Calculated properties

Formula  Symmetry  Functional  Density of electronic states g(E) within roughly 0.4 eV on either side of the Fermi level [states/eV per atom]  Spin polarization around the Fermi energy [%]  Highest spin magnetic moment among all atomic sites [μ_B]
MnHfSb2  P-3m1  DFT-PBEsol  0.699  -12.04  3.130